{"formula": "CaCu2", "sg": "Imma", "xc": "PET-OMat-S (machine-learned potential)", "remark": "without LO-TO splitting", "highest phonon wavenumber at q = 0 (without LO–TO splitting) [1/cm]": 206}
{"formula": "LiSrP", "sg": "P4/nmm", "xc": "LDA", "remark": "without LO-TO splitting", "highest phonon wavenumber at q = 0 (without LO–TO splitting) [1/cm]": 423}